Task: estimate the HSE06 result for a neutral rhenium interstitial (Reᵢ) in ordered ReSe₀.₅Te₁.₅ (space group P1̄, No. 2) (36-atom simulation cell, with respect to the elemental phases) (remark: doubtful: it includes the strain energy of another functional's geometry).
Answer: defect formation energy 4.68 eV

Q: What does HSE06 give for a neutral vacancy on the vanadium sublattice (v_V) in Ga₂V₂Nb (space group C2/m, No. 12) (30-atom simulation cell, with respect to the elemental phases) (remark: doubtful: it includes the strain energy of another functional's geometry)?
A: The defect formation energy is 2.60 eV.

Q: What does GAM give for a neutral vacancy on the platinum sublattice (V_Pt) (6-fold site) in BiPt₂Se₃ (space group R3̄m, No. 166) (48-atom simulation cell, with respect to the elemental phases) (remark: doubtful: it includes the strain energy of another functional's geometry)?
A: The defect formation energy is -0.24 eV.

Q: What does r2SCAN give for a neutral helium interstitial (Heᵢ) in RuNi₂CaO₆ (space group R3, No. 146) (40-atom simulation cell, with respect to the elemental phases) (remark: doubtful)?
A: The defect formation energy is 1.14 eV.

Task: estimate the MACE-MPA-0 (machine-learned potential) result for a neutral vacancy on the silver sublattice (V_Ag) (next to 10 Ag and 2 Se) in Ag₅Se (space group P6̄2m, No. 189) (Ag-rich limit, 36-atom supercell).
Answer: defect formation energy 0.43 eV

Q: What does r2SCAN give for a neutral vacancy on the barium sublattice (V_Ba) in Ag₄Ba₂SbAs₃ (space group P4̄m2, No. 115) (30-atom simulation cell, with respect to the elemental phases)?
A: The defect formation energy is 4.44 eV.

Task: estimate the optB88-vdW result for a neutral tungsten antisite on the tantalum site (W_Ta) (site 1 of 2) in WNbTa₂S₈ (space group Pmm2, No. 25) (24-atom simulation cell, with respect to the elemental phases) (remark: doubtful: it includes the strain energy of another functional's geometry).
Answer: defect formation energy 0.72 eV

Q: What does PET-OMAD-S (machine-learned potential) give for a neutral phosphorus interstitial (Pᵢ) in Pt₂BaP₂ (space group I4/mmm, No. 139) (25-atom simulation cell, with respect to the elemental phases)?
A: The defect formation energy is 1.64 eV.